DFT results

| Crystal | Case | Method | Remark | Result |
|---|---|---|---|---|
| Sn adatom on single-layer 1T-SnS2 | - | r2SCAN+rVV10 | may depend on the cell and k-mesh | d_min(adatom–S) at the lowest-energy adsorption site 2.61 Å; h_ad at the global-minimum site (zero at the clean surface's outermost atom) 1.66 Å; q_Bader at the most stable adsorption site 1.04 e; adatom local spin magnetic moment, magnitude, by Hirshfeld analysis at the energetically most favorable site 0.06 μB |
| amorphous Ga-Zn-O with Ga:Zn = 2:1 | O atom (bonded to 3 Ga; 3.36 Å from the defect) at interstitial H (charge +1; as a hydroxyl; nearest metals Ga at 2.5 Å, Ga at 2.6 Å, Ga at 2.7 Å, Zn at 2.9 Å and Ga at 2.9 Å) | HSE06 on r2SCAN geometries | such values missed their lab check; a learned potential made the glass; includes a lasting rearrangement of the glass | nuclear quadrupole coupling constant C_Q of ¹⁷O 5.32 MHz |